PET-OMat-S (machine-learned potential) run on Sr3Al2In4 (#12) finished: shear modulus (VRH average) = 23.32 GPa, polycrystalline Young's modulus (Hill) = 57.40 GPa, polycrystalline Poisson's ratio ν (Hill average) = 0.231, speed of sound (longitudinal, polycrystalline) = 3.715 km/s, polycrystalline transverse sound velocity = 2.198 km/s, θD from elastic constants = 234.2 K
HSE06+D3 run on C18H10Cl2O2Se2 (#2), under an applied pressure of 1 GPa (remark: doubtful) finished: me* = 4.63 m0
TASK run on sulfur(VI) oxide (#14), (001) biaxial strain, ε = +3% finished: median of the energy distribution of optical transitions = 12.65 eV
rev-vdW-DF2 run on PICl6 (#113) finished: optical absorption threshold at 10 per micron = 3.382 eV, optical reflectivity at a wavelength of 589 nm = 18.12 %, refractive index at 589 nm = 2.430, Im(ñ) at 589 nm = 0.326, refractive index at 193 nm = 2.022, Im(ñ) at 193 nm = 0.680